Computed values

formula & symmetry & case & functional & remark & result \\
\hline
stibnite (antimony sulfide) & - & Pb$_\text{Sb}$, on the 4c site with 6 S neighbours at a mean 2.84 Å & r2SCAN+rVV10 with HSE06 band edges & this method missed its lab check & q$_{max}$ (stable charge states) 1 e; lower limit of the stable charge states -1 e \\
Bi$_{3}$SbTe$_{6}$ & R$\bar{3}$m, no. 166 & Si$_\text{Te}$, an ordered alloy, on the 6c site with 3 Bi neighbours at a mean 3.07 Å & HSE06 & a charge may not be stable; this method missed its lab check & q$_{max}$ (stable charge states) 4 e \\
Ga3AlP4 & P-43m & Hf on Al's site, an ordered alloy & DD-RSH-CAM & this method missed its lab check & q$_{max}$ (stable charge states) 1 e \\
MgO$_{2}$Zn & Pmc2$_{1}$, no. 26 & Ce$_\text{Mg}$, an ordered alloy & r2SCAN with HSE06 band edges & a further charge may be stable; not checked against measurements & q$_{max}$ (stable charge states) 2 e; lower limit of the stable charge states 0.00 e \\
monoclinic arsenic selenide & - & I$_\text{Se}$, on the 4e site with 2 As neighbours at a mean 2.43 Å & HSE06 & a charge may not be stable; a further charge may be stable; this method missed its lab check & q$_{max}$ (stable charge states) 1 e; lower limit of the stable charge states -1 e \\
AlGaSb$_{2}$ & P$\bar{4}$m2, no. 115 & Ta$_\text{Ga}$, an ordered alloy & r2SCAN+rVV10 with HSE06 band edges & - & q$_{max}$ (stable charge states) 1 e; lower limit of the stable charge states 0.00 e \\
Al2SbAs & P-4m2 & interstitial Zn, an ordered alloy & DD-RSH-CAM & a further charge may be stable; a lower state may be missing; this method missed its lab check & q$_{max}$ (stable charge states) 2 e; lower limit of the stable charge states 0.00 e \\
rhombohedral yttrium oxyfluoride & R$\bar{3}$m, no. 166 & Ar$_\text{i}$ & HSE06 & a lower state may be missing; the carriers may be the host's own; a charge may not be stable; a further charge may be stable; this method missed its lab check & q$_{max}$ (stable charge states) 1 e; lower limit of the stable charge states -2 e \\
MgSe$_{2}$Zn & P$\bar{4}$m2, no. 115 & Cu$_\text{Zn}$, an ordered alloy & HSE06 & a charge may not be stable; this method missed its lab check & q$_{max}$ (stable charge states) 1 e \\
zinc-blende aluminum phosphide & F$\bar{4}$3m, no. 216 & Nb$_\text{Al}$ & r2SCAN with HSE06 band edges & - & q$_{max}$ (stable charge states) 2 e; lower limit of the stable charge states 0.00 e \\
cristobalite-like germanium diselenide & I$\bar{4}$2d, no. 122 & P$_\text{i}$ & DD-RSH-CAM & a lower state may be missing; a further charge may be stable; this method missed its lab check & q$_{max}$ (stable charge states) 3 e \\
cubic lanthana & - & F$_\text{i}$ & HSE06 & a lower state may be missing; the guest may have taken a host atom's site; this method missed its lab check & q$_{max}$ (stable charge states) 1 e \\
zircon-type ZrSiO$_{4}$ & - & La$_\text{Zr}$ & DD-RSH-CAM & a lower state may be missing; a further charge may be stable; this method missed its lab check & q$_{max}$ (stable charge states) 1 e; lower limit of the stable charge states -1 e \\
2H-molybdenum ditelluride & - & Li$_\text{i}$ & r2SCAN+rVV10 with HSE06 band edges & a lower state may be missing & q$_{max}$ (stable charge states) 1 e; lower limit of the stable charge states 0.00 e \\
C-type scandia & - & Ru$_\text{Sc}$, on the 8a site with 6 O neighbours at a mean 2.12 Å & DD-RSH-CAM & the carriers may be the host's own; a charge may not be stable; a further charge may be stable & q$_{max}$ (stable charge states) 4 e \\
Al$_{7}$BN$_{8}$ & Cm, no. 8 & Au$_\text{B}$, an ordered alloy & HSE06 & a lower state may be missing & q$_{max}$ (stable charge states) 1 e \\
orthorhombic Sb2Se3 & Pnma & K on Sb's site, on the 4c site with 6 Se neighbours at a mean 2.95 Å & r2SCAN+rVV10 with HSE06 band edges & a further charge may be stable & q$_{max}$ (stable charge states) 0.00 e; lower limit of the stable charge states -2 e \\
beta-gallium(III) oxide & - & Cl$_\text{i}$ & r2SCAN with HSE06 band edges & a lower state may be missing; a further charge may be stable; the carriers may be the host's own; a charge may not be stable & q$_{max}$ (stable charge states) 3 e \\
rhombohedral perovskite LAO & - & Li$_\text{La}$ & HSE06 & a further charge may be stable & q$_{max}$ (stable charge states) 0.00 e; lower limit of the stable charge states -2 e \\
zinc-blende CdTe & F-43m & Ir on Cd's site & DD-RSH-CAM & a charge may not be stable; a further charge may be stable & q$_{max}$ (stable charge states) 2 e \\
Aurivillius-phase strontium bismuth tantalate & Cmc2$_{1}$, no. 36 & C$_\text{Sr}$ & r2SCAN with HSE06 band edges & a further charge may be stable & q$_{max}$ (stable charge states) 2 e; lower limit of the stable charge states 0.00 e \\
Al$_{7}$InN$_{8}$ & Cm, no. 8 & Sr$_\text{In}$, an ordered alloy & r2SCAN with HSE06 band edges & this method missed its lab check & q$_{max}$ (stable charge states) 1 e; lower limit of the stable charge states -1 e \\
rhombohedral Bi2Se3 & R-3m & interstitial Cu & r2SCAN+rVV10 with HSE06 band edges & a lower state may be missing; this method missed its lab check & q$_{max}$ (stable charge states) 1 e; lower limit of the stable charge states 0.00 e \\
YAG (Y3Al5O12) & Ia-3d & Au on Y's site & r2SCAN with HSE06 band edges & - & q$_{max}$ (stable charge states) 2 e; lower limit of the stable charge states -2 e \\